DFT results

alpha-cristobalite SiO2 (P43212), Sn substituting for Si, 1 in 8 by DFT (PBEsol) -> mean distance between the dopant and its 4 nearest neighbours 1.930 Å, per-atom volume change ΔV/V0 4.274 %
orthorhombic cobalt nickel boride (CoNiB) (#69), (110) slab, film thickness 7.1 Å by vdW-DF -> density of states N(E) averaged over approximately EF ± 0.2 eV 0.979 states/eV per atom, spin polarization P close to the Fermi level -41.75 %, largest atomic spin magnetic moment 1.177 Bohr magnetons